PdNi3B2 in Fmm2
functional: r2SCAN+rVV10
DOS within ~0.4 eV of EF: 0.560 states/eV per atom

SnNi₂Se₃ in P3̄m1, #164
functional: PBEsol
calculated E_gap: 0.00 eV

Hg₂ZnS₃ in C2, #5
functional: r2SCAN50
calculated largest energy gap near the Fermi level: 4.958 eV
calculated energy gap between occupied and unoccupied states: 4.958 eV

CaRuO3 in R-3c
functional: PBEsol
spin polarization near EF: -1.02 %

TaNb14Sn in P4/mmm, neutral Ta-on-Nb antisite (site 2 of 5), 32-atom cell
functional: r2SCAN
mean radial displacement of the defect's first coordination shell (positive outward): 0.005 angstrom
greatest distance moved by any host atom: 0.015 angstrom

Ba3CaAg4Se2Te2F4 in I4mm
functional: optB88-vdW
remark: doubtful: it includes the strain energy of another functional's geometry
ΔH_mix relative to Ba₂Ag₂SeTeF₂ (P4mm) and Ca₂Ag₂SeTeF₂ (P4mm): 17.06 meV/atom

Ga5AlP2As4 in Cm
functional: PBEsol
ΔEf: -0.36 eV atom⁻¹

YScNi2Zn in Imm2, (010) surface, 10.4 Å film
functional: r2SCAN
calculated E_gap: 0.00 eV

Zr₂Ge in I4/mmm, #139, (100)-oriented surface, 3.9 Å film
functional: optPBE-vdW
DOS within ~0.2 eV of EF: 1.456 states/eV per atom

ordered ZrS₁.₅Se₀.₅ in C2/m, #12
functional: PET-OMat-S+D3(BJ) (machine-learned potential)
bulk modulus K: 37 GPa

calcium metagermanate perovskite in Pnma, #62
functional: HISS
calculated E_gap: 4.85 eV

CaCu₂Zn₂ in I4/mmm, #139, gallium substituting for zinc, 1 in 10
functional: MS-B86bl
remark: doubtful: it includes the strain energy of another functional's geometry
substitutional energy: -0.46 eV